Calculated properties

thermal ALD of NiSi2 on Si-terminated NiSi2(111) from Ni(CH2CHCH2)Cp, then Si2H6, doses: 10 Pa for 2 s then 100 Pa for 10 s, with 5 s purges by a mean-field microkinetic model on r²SCAN+rVV10//rev-vdW-DF2 (worse than guessing on published processes) (remark: this model missed its lab check; growth from the precursor alone may be false; the model has no sink for the precursor's carbon, so any that stays limits growth; self-limited growth; the amount may depend on the film's assumed reach) => net Ni growth per cycle (200 °C) 8.7 atoms/nm², net Si growth per cycle (200 °C) 14 atoms/nm²
gaseous Sn(O)Me, name: methyloxotin by binary-encounter-Bethe (BEB) theory on Hartree-Fock orbitals with an ωB97M-V threshold (remark: not checked against measurements; its ionization threshold is unsure) => total electron-impact ionization cross section at 10 eV 0.278 Å², total electron-impact ionization cross section at 12 eV 0.764 Å², total electron-impact ionization cross section at 15 eV 1.64 Å², total electron-impact ionization cross section at 20 eV 3.52 Å², total electron-impact ionization cross section at 30 eV 5.99 Å², total electron-impact ionization cross section at 50 eV 7.83 Å²
layered hexagonal GaN co-doped with 25 cat% Mg and 25 cat% Ti, held flat, stress-free, one quasi-random Ga24Mg12Ti12N48 cell by LDA (remark: not checked against measurements) => lattice constant a 3.396 Å, lattice constant c 4.377 Å
wurtzite ZnO with Be on 25% of the cation sites, stress-free, one quasi-random Zn36Be12O48 cell, single domain by r²SCAN+rVV10 (remark: this method missed its lab check; functionals disagree widely) => piezoelectric constant d33 8.3 pm/V, piezoelectric constant d33,f of a clamped film (along c) 4.48 pm/V
Ni (single atom) / free-standing pristine 1L 1T-PtSe2 by RPBE on r²SCAN+rVV10 geometries (remark: the same calculation in r2SCAN+rVV10 missed its lab check; may not be converged) => energy relative to the free atom (at the transition state for passing through) -0.79 eV
SiH adsorbed on Si-terminated t-WSi2(112) by optB88-vdW//rev-vdW-DF2 (remark: the same calculation in rev-vdW-DF2 missed its lab check) => formation energy (against SiH4(g) and H2(g)) -0.22 eV
TaP (I41md), free-standing (001) slab, 1.71 nm thick,, 12 atomic layers, unlike faces with the top one Ta-terminated, 300 K, current along the more conductive in-plane <100> axis by RPBE on rescaled r²SCAN geometries (remark: not checked against measurements; functionals differ widely on its moments) => ballistic conductance per width 8.05 G₀/nm, ballistic conductance per cross-sectional area 0.362 ×10¹⁵ S/m², ratio to the bulk's ballistic conductance per area 7.18, ratio to the bulk's conductivity (at the same constant relaxation time) 5.28, share of the ballistic conductance in the majority spin channel 50 %
an adlayer of CO on Mo/Si-terminated tetragonal MoSi2(110), 1.25 nm² cell by rev-vdW-DF2 (remark: not checked against measurements) => mean adsorption energy per adsorbate (negative if bound) (0.8 per nm²) -2.03 eV, mean adsorption energy per adsorbate (negative if bound) (2.4 per nm²) -2.04 eV, mean adsorption energy per adsorbate (negative if bound) (5.6 per nm²) -2.08 eV, mean adsorption energy per adsorbate (negative if bound) (6.4 per nm²) -1.89 eV, mean adsorption energy per adsorbate (negative if bound) (8.0 per nm²) -1.59 eV, mean adsorption energy per adsorbate (negative if bound) (11.2 per nm²) -1.19 eV